DFT results

With HSE06-D3(BJ)//r2SCAN+rVV10, we obtain for the reaction O-H* + Al(OiPr)3 → O-Al(OiPr)2* + iPrOH (first ligand exchange) on hydroxylated (0001) surface of α-Al<sub>2</sub>O<sub>3</sub> with a bridging OH density of 15.3 nm⁻² (A = 1.37 nm² per surface cell) (remark: not checked against measurements; other bonds change too) a reaction energy (from the separated reactants to the separated products) of -1.80 eV. With RPBE ΔSCF on r2SCAN+rVV10 geometries, we obtain for a Ti atom (in Cl2Ti; bonded to 2 Cl, and to 4 Mo of the surface) of reacted TiCl4 (split into Cl2Ti (on Mo) and 2 × Cl (on Mo)) on uncovered (110) face of molybdenum (coverage 0.89 × 10¹⁴ cm⁻²) (remark: its lab check passed, but had no case like this; its calibration, in a metal, may not carry over; other products may be lower; less sure for a transition metal in a compound) a core-level Ti 2p3/2 binding energy (from the Fermi level, calibrated to one measured line) of 454.15 eV. Calculations on the gas-phase ligand exchange Ru(dmpd)2 + AlH3 → RuH(dmpd) + AlH2(dmpd) (dmpd: 2,4-dimethylpentadienyl) with transition-state theory with Eckart tunneling on r2SCAN-D4//ωB97X-D3(BJ) (remark: not checked against measurements; in ωB97M-V at 300 °C it's limited by the products' separation, so only an upper bound; one step's saddle wasn't found in DFT) yield a log10 of the rate constant in cm³ molecule⁻¹ s⁻¹ (100 °C, high-pressure limit) of -28.8, a log10 of the rate constant in cm³ molecule⁻¹ s⁻¹ (200 °C, high-pressure limit) of -23.9, a log10 of the rate constant in cm³ molecule⁻¹ s⁻¹ (300 °C, high-pressure limit) of -20.7 and a log10 of the rate constant in cm³ molecule⁻¹ s⁻¹ (400 °C, high-pressure limit) of -18.4. Calculations on the aqueous cleavage of the Si-N bond of Si(NH2)3-NH2 (a cluster model of silicon nitride) by water (3 further explicit waters, in pure water, associative path) with DLPNO-CCSD(T)/CBS//B3LYP-D4 plus ωB97M-V/SMD solvation (remark: this method missed its lab check; ωB97M-V's Si-N barriers are far below those from measured etch rates) yield a Gibbs energy barrier at 25 °C (largest rise from the reactants or any minimum reached first) of 83.5 kJ/mol and a log10 of the Eyring rate per bond in s⁻¹ (25 °C, in pure water) of -1.8.